compound	space group	case	method	remark	result
NiAs-type AlAs	P63/mmc	Al-site Cr, substituted fraction x = 1/18	r2SCAN meta-GGA	-	density of states within about 0.4 eV of the Fermi level 0.170 states/eV per atom; spin polarisation near the Fermi level 7.81 %; net spin moment of the cell 2.866 μB; largest spin moment on one atom 3.086 μB
Rh4Pd	Immm	-	HSE06 hybrid DFT	doubtful: a missing or small moment may come from starting with too little spin, or none	volume 13.7 Å³ per atom
Ca2ZnNAs	P21/m	-	PET-OMAD-S+D3(BJ) (machine-learned potential)	-	shear modulus (Hill average) 45.21 GPa; Young's modulus (Hill average) 111.0 GPa; Poisson's ratio (Hill average) 0.228; longitudinal speed of sound in a polycrystal 5.483 km/s; transverse speed of sound in a polycrystal 3.255 km/s; elastic Debye temperature 407.6 K
CsLiPbSe2(001) surface	C2/m	9.8 Å thick layer	HSE06 hybrid DFT	-	mean distance to the nearest neighbour 2.817 Å; distance between the film's outermost nuclei 6.228 Å; shortest distance between two atoms 2.584 Å
SrCa2Ir	Cmcm	-	HSE06 hybrid DFT	doubtful: it includes the strain energy of another functional's geometry	formation energy -0.22 eV per atom
SrAgCu(11-20) surface	P-6m2	8.9 Å thick layer	HSE06 hybrid DFT	doubtful: it includes the strain energy of another functional's geometry	surface energy 0.72 J/m²
Rb2CdNiF6	Fm-3m	-	HSE06 hybrid DFT	not the ground state	volume 15.5 Å³ per atom
Cs2PbPdCl6	Fm-3m	Pd-site Pt, substituted fraction x = 1/4	DFT (PBEsol)	-	density of states within about 0.4 eV of the Fermi level 0.343 states/eV per atom